DFT results

* Mn2Y3N6 (I4/mmm, no. 139): r²SCAN maximum spin moment within an atomic sphere 2.09 Bohr magnetons
* C9H8BrNO2 (P-1, no. 2): r²SCAN+rVV10 elastic constant C24 1.2 GPa, elastic constant C25 0.5 GPa, elastic constant C26 -1.0 GPa, elastic constant C34 -4.7 GPa, elastic constant C35 -9.4 GPa, elastic constant C36 2.8 GPa
* NpUTl2S6 (P21/c, no. 14): r²SCAN+rVV10 U–S nearest-neighbor distance 2.54 Å, Np–S nearest-neighbor distance 2.66 Å, Tl–S nearest-neighbor distance 3.15 Å
* TcKCl5 (P-1, no. 2): r²SCAN+rVV10 shifted to the HSE06 gap refractive index at 18° from [001] at a wavelength of 589 nm 2.16, 589 nm refractive index along an indicatrix axis inclined at 35° to a 2.18, refractive index n at 13° from [010] (λ = 589 nm) 2.21
* Pd2SnTe (P21/c): r²SCAN formation energy -0.45 eV/atom
* Li2BiPuO6 (R-3): r²SCAN+U ΔE_hull 85 meV atom⁻¹, D_calc 7.24 g cm⁻³
* C30H30Gd2N2O16 (P-1, no. 2): HSE06 computed energy gap 4.42 eV
* Ti3AsN2 (P63/mmc, no. 194): r²SCAN DOS at the Fermi level 0.59 per eV per atom
* KSn2VBr8 (P-1): r²SCAN+U+rVV10 shifted to the HSE06 gap 589 nm refractive index along an indicatrix axis inclined at 48° to a 2.15, refractive index at 24° from [001] at a wavelength of 589 nm 2.21, refractive index n at 32° from [010] (λ = 589 nm) 2.33
* AgAsOSe (P21, no. 4): r²SCAN electron occupation of the 2p subshell per oxygen atom 4.7, normalized first moment of the occupied O 2p projected density of states about the VBM -4.63 eV, electron occupation of the 4p subshell per selenium atom 4.6, normalized first moment of the occupied Se 4p projected density of states about the VBM -2.72 eV
* C6H7NO5 (P-1, no. 2): r²SCAN+rVV10 ΔE_hull 173 meV atom⁻¹, cohesive energy Ec 4.91 eV/atom, D_calc 1.75 g cm⁻³
* W2Si (I4/mcm): r²SCAN Drude plasma energy ħΩ_p 5.51 eV, vF,rms 5.61 ×10⁵ m/s, ρλ 9.61 ×10⁻¹⁶ Ω m², ħω_p,min 4.86 eV, largest intraband plasma frequency 6.62 eV, ρλ along the most favorable axis 6.67 ×10⁻¹⁶ Ω m²
* SrNiIrZn (R3m): r²SCAN average atomic basin volume of strontium from Bader analysis 20.1 Å³, average atomic basin volume of nickel from Bader analysis 16.3 Å³, average atomic basin volume of iridium from Bader analysis 28.3 Å³, average atomic basin volume of zinc from Bader analysis 16.2 Å³
* CdBa3Te2O9 (P-3m1, no. 164): r²SCAN electron occupation of the 5p subshell per tellurium atom 1.5, occupied Te 5p band centre relative to EF -7.26 eV, electron occupation of the 2p subshell per oxygen atom 5.1, occupied O 2p band centre relative to EF -4.54 eV
* IrTiSr2O6 (Fm-3m, no. 225): r²SCAN average Bader charge of Sr 1.64 e, average Bader charge of Ti 2.29 e, average Bader charge of Ir 1.82 e, average Bader charge of O -1.23 e
* AuAg2GeTe4 (I-42m, no. 121): r²SCAN+rVV10 C_abs/V of a small sphere in water (400–700 nm) 13 μm²/μm³, C_abs/V of a small sphere in water (700–1350 nm) 11 μm²/μm³
* LuKPo2 (P63/mmc, no. 194): r²SCAN+rVV10 average electron effective mass 0.47 m_0
* RuNiCaB2 (I-4m2, no. 119): r²SCAN boron electric field gradient (Vzz) 1.23 ×10²¹ V/m², B-site field-gradient asymmetry parameter 0.74, absolute value of eQV_zz/h at the boron nucleus 1.21 MHz, highest NQR transition frequency for B 0.658 MHz
* Al3ZnTi2 (Cmmm, no. 65): r²SCAN NN Al–Al separation 2.73 Å, Ti–Zn nearest-neighbor distance 2.74 Å, Ti–Al nearest-neighbor distance 2.75 Å
* Ba2LaCu2NbO8 (I4/mcm): r²SCAN elastic constant C11 280 GPa, elastic constant C12 79.9 GPa, elastic constant C13 85.0 GPa, elastic constant C33 170 GPa, elastic constant C44 63.0 GPa, elastic constant C66 94.1 GPa
* Rb3Al2Bi3 (Cmcm): r²SCAN+rVV10 aluminum electric field gradient (Vzz) -1.90 ×10²¹ V/m², Al-site field-gradient asymmetry parameter 0.56, absolute value of eQV_zz/h at the aluminum nucleus 6.72 MHz, highest NQR transition frequency for Al 1.91 MHz
* GdTlI4 (P-1, no. 2): r²SCAN+rVV10 cell volume per atom 39.4 Å3/atom
* AlNi9Ge2 (P4/mmm, no. 123): r²SCAN C_abs/V of a small sphere in water (400–700 nm) 17 μm²/μm³, C_abs/V of a small sphere in water (700–1350 nm) 2.5 μm²/μm³
* KV4O10 (Cmcm): r²SCAN+U perceptual lightness L* 47, a* -5, CIE b* -2, C* 5